formula; space group; method; V/N [Å³/atom]
Hf4CN3; #65; PET-MAD-S 1.6 (machine-learned potential); 11.9